DFT results

- AgCuGa2O4 (P-6m2): DFT (r2SCAN) net spin moment 0.00 μ_B/atom